Computed values

With r2SCAN meta-GGA, we obtain for a Ga atom (with a share of the trapped electrons; neighbours O at 1.86, 1.87 and 1.91 Å; nearest metal In at 2.64 Å; 2.85 Å from the defect) at interstitial H (charge -1; as a hydroxyl; nearest metals Zn at 2.7 Å, In at 2.8 Å, Ga at 2.8 Å, In at 3.0 Å and Zn at 3.1 Å) in amorphous InGaZnO4 of low density (5.24 g/cm³) (remark: not checked against measurements; a learned potential made the glass; metals trap two of the electrons, and in HSE06 such forms are almost never as stable as charge +1; includes a lasting rearrangement of the glass; without the cell's charged background, about 0.2 eV higher per unit of positive charge; with the core hole its sign may differ) a Ga 1s BE shift (initial state only) vs. mean Ga BE of the defect-free film of -0.03 eV and an initial-state Ga 1s core-level binding energy shift relative to the same atom in the defect-free structure of 0.00 eV.